DFT results

At the DFT-PBE level, neutral Sn on the Ir site in SnIr [#164] (36-atom cell) shows a mean outward NN displacement Δr around the defect of 0.106 Å and a maximum atomic displacement in the host lattice of 0.207 Å.